T-phase (P42/nmc) ZrO2 (101) film with 6 layers of metal ions and vacuum on both sides, hkl with respect to a = 3.6 Å, b = 3.6 Å, c = 5.2 Å, bare surfaces, 1 Y on Zr sites and 1 interstitial H per 45 Å² supercell, dopants in cation layer 2 from the surface
functional: one-shot HSE06 on r²SCAN+rVV10 orbitals and geometries
remark: not checked against measurements
solution energy (taking up bixbyite Y2O3 and H2O and giving off monoclinic ZrO2): -0.128 eV per Y